First-principles data

As₄TeSe₅ in P-1 by r2SCAN+rVV10 -> density ρ 5.06 g/cm^3, signed distance to the hull of all other phases (positive above) 7 meV/atom, energy of cohesion 2.93 eV per atom
Cs₃CuI₂F₃ in P-1 by r2SCAN (remark: the magnetic order is undecided) -> highest magnetic moment on any atom 0.75 μB, J_s 0.04 T, ferromagnetic stabilization energy relative to the lowest competing magnetic order 0.0 meV per magnetic atom